## AlRu [Pm-3m], Ca diffusion by exchange with a vacancy, on the Ru sublattice, in a pair with one Ru vacancy
RPBE on r2SCAN geometries results
remark: not checked against measurements
binding energy of the solute–vacancy pair (positive values mean binding): 0.36 eV

## zircon-type O4SiZr, complex formed by a La-on-Zr substitution and a H interstitial, charge +2, spin 1, about C1 symmetry, nucleus: Si with 4 O at 1.60 to 1.64 Å, 1.64 Å from the atom with the most spin
DD-PBE0 on HSE06 geometries results
remark: the defect's images may have set the spin's place
∫(ρ↑ − ρ↓) dV over the atom's Voronoi cell: -0.015 electrons

## α-cristobalite SiO2(101) slab with 4.9 single Si–OH groups per square nanometer of surface, reaction O-Ge(OMe)3* + Se(SiMe3)2 → O-Ge(OMe)2(Se(SiMe3))* + SiMe3(OMe) (ligand swap with a co-reactant; following O-H* + Ge(OMe)4 → O-Ge(OMe)3* + MeOH; the grafted Ge is bonded to one O of the surface), 1.63 nm² supercell
rev-vdW-DF2//r2SCAN+rVV10 results
remark: not checked against measurements
reactant E_ad (negative for exothermic adsorption): -0.63 eV
overall reaction energy ΔE (isolated reactants → isolated products): -0.94 eV
ΔE_rxn (separated reactants → separated products, best site found): -1.03 eV
relative energy of the adsorbed product state before desorption (separated reactants = 0): -1.41 eV
energy change on desorption of the product molecule (adsorbed → gas): 0.47 eV

## an extra O atom in amorphous W64B20N16, in one cell, at the most stable site, with nearby atoms W 1.99, W 2.19, W 2.21, W 2.27 Å away, without zero-point energy
RPBE on rescaled r2SCAN geometries results
remark: not checked against measurements; a most stable site has a host atom moved to another place, and a lower one may have been missed; a learned potential made the glass
energy of solution per solute atom at the most favorable site with respect to gas-phase triplet O2: -2.11 eV

## 4H-SiC [P63mc], Mg on Si's site next to Si on C's site, in its lowest form at each charge
DD-r2SCAN results
remark: not checked against measurements
(-1/0) level relative to the valence band maximum: 1.56 eV
pressure derivative of the (0/-1) level position above the valence-band maximum: 14 meV/GPa
pressure coefficient of E_C − ε(0/-1): -11 meV/GPa

## Hf2Si2O5N2 with an amorphous structure, one H2O molecule, most favorable site in one cell, center to nearest glass atom 2.15 Å before insertion, shortest contact after insertion 1.29 Å for H–O
r2SCAN+rVV10 results
remark: not checked against measurements; a learned potential made the glass; for the intact gas, which may also react with the glass
solution energy (relative to the free gas, negative if bound): -0.90 eV
ΔZPE of dissolution: 0.09 eV

## luzonite AlAs4Ga3 [P-43m], Ag interstitial, alloy with an ordered atomic arrangement
DD-RSH-CAM results
remark: a lower state may be missing; the guest may have taken a host atom's site; less sure for a partly filled d or f shell; this method missed its lab check
(-1/+1) level relative to the valence band maximum: 1.62 eV
(-1/+1) level's depth below the conduction band minimum: 0.27 eV

## aqueous oxidation of the Si-H bond of Si(OH)-H on an edge of a ten-atom cage cut from silicon and capped with H, as on a (100) face (a cluster model of silicon) by peracetic acid with HF, +3 explicit H2O, [preassociated etchant] = 1 M, stepwise oxidation
ωB97M-V/SMD//B3LYP-D4 results
remark: this method missed its lab check
relative Gibbs energy of the pre-reactive complex (25 °C, separated reactants as zero): 22.8 kJ/mol
ΔG(separated reactants → TS1) for Si-O formation with 2 H transfers at 25 °C: 49.0 kJ/mol
free energy of the adduct intermediate relative to the isolated reactants at 25 °C: 30.7 kJ/mol
Gibbs energy of the second transition state relative to the separated reactants, H–O forms, Si–H breaks, O–O breaks and 4 H transfers, 25 °C: 100.2 kJ/mol
Gibbs free energy change from the separated reactants to the product complex at 25 °C: -436.5 kJ/mol

## S diffusing along the Cu(111)/TiN(111) CSL interface (N termination), 4:3 supercell match, relative rotation 30°, with the strain (-2.4% and -2.4%) applied to TiN
r2SCAN meta-GGA results
remark: this method missed its lab check; an idealized interface
energy barrier for migration along [-101] of the pair formed by S on a Cu site and a Cu vacancy: 0.61 eV
energy barrier for migration along [1-21] of the pair formed by S on a Cu site and a Cu vacancy: 0.61 eV

## amorphous InGaO_x (In/Ga = 1/1), O atom (neighbours Ga at 1.89 Å (which has 4 O), Ga at 1.93 Å (4 O), Ga at 1.97 Å (5 O); 2.45 Å from the defect) at an O vacancy holding two H (charge 0; as two H on metals; the missing O was bonded to 3 Ga; nearest metals Ga at 1.6 Å, Ga at 2.1 Å, Ga at 2.4 Å, In at 3.3 Å and Ga at 3.4 Å)
HSE06 ΔSCF on r2SCAN geometries results
remark: not checked against measurements; a learned potential made the glass; includes a lasting rearrangement of the glass
O 1s core-level shift (CLS) from the mean O binding energy in the pristine film: 1.03 eV

## amorphous In-Zn oxide (In:Zn = 5:1), O atom (neighbours In at 2.12 Å (which has 5 O), In at 2.17 Å (5 O), In at 2.22 Å (6 O)), defect-free, quenched sample 6
r2SCAN ΔSCF results
remark: not checked against measurements; a learned potential made the glass
O 1s core-level shift (CLS) from the mean O binding energy in the pristine film: 0.17 eV

## H3PO4/H3O⁺ pathway for Si–O cleavage of the SiO_xN_y model cluster Si(NH2)(OH)2-OSiH3 in water, associative reaction path, 1 M etchant as a preformed complex, 3 added explicit waters
PBE0-D3(BJ)/SMD//B3LYP-D4 results
remark: this method missed its lab check
Gibbs free energy change from the separated reactants to the product complex at 25 °C: -5.0 kJ/mol

## MFM capacitor at 0 V (ferroelectric: tetragonal P4mm BaTiO3 (001), both electrodes: Pt (001)), 17 cation planes thick, ending in BaO, fcc Pt strained to fit the film, abrupt single-domain model, with La in place of all the outermost cations at its top interface, polarized away from the top interface, reached by spontaneous reversal from the opposite polarity, at the interface that the polarization points away from
r2SCAN+rVV10 results
remark: not checked against measurements
area-normalised count of contacts from film lanthanum to electrode platinum: 25.4 per nm²
shortest La(film)–Pt(electrode) distance: 3.34 Å
average contact length d_avg from lanthanum in the film to platinum in the electrode: 3.35 Å

## aqueous conversion of [La(C3H2O4)2(H2O)7]⁻ (tricapped trigonal prismatic, singlet, ligand bound by 2 carboxyl O) to [La(C3H2O4)2(H2O)6]⁻ (tricapped trigonal prismatic, singlet, ligand bound by 3 carboxyl O), balanced by liquid water; ligand, in any protonation state: malonate
LC-ωPBE-D3(BJ)/SMD//B3LYP-D4 with no outer waters results
remark: not checked against measurements
Gibbs energy change under standard-state conditions at 25 °C: -6.6 kJ/mol

## the gas-phase protolysis NiCl2 + HN(CH3)2 → Ni(N(CH3)2)Cl + HCl
PW6B95-D3(BJ)//ωB97X-D3(BJ) results
remark: the same calculation in ωB97M-V missed its lab check on transition metals' reaction enthalpies
enthalpy of reaction at 298 K: 54.9 kJ/mol

## Cu diffusion along the coincidence interface of Ru(0001) with bcc Ta(110), 6:5 interface supercell, azimuthal rotation 19.5°, misfit strain of 0.2% and -1.8% taken up by Ta
r2SCAN meta-GGA results
remark: this method missed its lab check; an idealized interface; metastable, as the host can rebuild around the defect
E_a along [2-1-10], with any defect formation energy included: 3.59 eV
E_a along [01-10], with any defect formation energy included: 3.59 eV